Computed values

crystal; case; theory; remark; result
cubic BAs; interstitial Al atom; DFT-HSE06; "a lower state may be missing; this method missed its lab check"; "highest thermodynamically stable charge state 3 e; lowest stable charge state 0.00 e"
gaseous SnCpCl3; name: trichloro(cyclopentadienyl)tin; ωB97M-V//ωB97X-D3(BJ); -; "cation relaxation energy (E_relaxed − E_neutral geometry) -0.42 eV; ΔE for anion relaxation from the neutral equilibrium structure -1.28 eV"